Computed values

Calculations on Hg3S2Se (P-3m1, No. 164) with MACE-MPA-0 (machine-learned potential) yield a minimum optical phonon frequency ω_min at the Γ point (imaginary modes negative) of -112.7 1/cm.